Simulation summary

tetragonal Ti3Ge(110) on top of monoclinic ScNbO4(010)
functional: r²SCAN+rVV10
remark: this method failed a lab check: work of separation
work of separation: 2.14 J/m²

BL Nb2AgTe4
functional: r²SCAN+rVV10
remark: this method failed a lab check: work of separation
work of separation: 0.459 J/m²

tetragonal TiAl3(001) on top of trigonal SiTe2(01-11)
functional: r²SCAN+rVV10
work of separation: 2.58 J/m²
shortest distance across: 2.62 Å
contact potential: -0.33 eV

α-Pt2Si(112) on top of cubic InSb(110)
functional: r²SCAN+rVV10
remark: this method failed a lab check: work of separation
work of separation: 1.54 J/m²

monoclinic ScTaO4(110) on top of tetragonal AlInAs2(100) [zincblende (110)]
functional: r²SCAN+rVV10
work of separation: 0.91 J/m²
shortest distance across: 1.82 Å
interface dipole: -1.31 eV

Ag(001)/BiOCl(001) interface
functional: r²SCAN+rVV10
remark: this method failed a lab check: a work of adhesion's change between two substrates
work of separation: 0.46 J/m²
work of adhesion (at most twice the metal's surface energy): 0.46 J/m²
contact angle: 130 degrees

P4/mmm TiAl(101) on Pnnm OsSb2(010)
functional: r²SCAN+rVV10
remark: this method failed a lab check: work of separation
work of separation: 2.37 J/m²

Pm-3m HoTl(100) on P4/ncc Sr3SiO5(101)
functional: r²SCAN+rVV10
remark: this method failed a lab check: work of separation
work of separation: 1.86 J/m²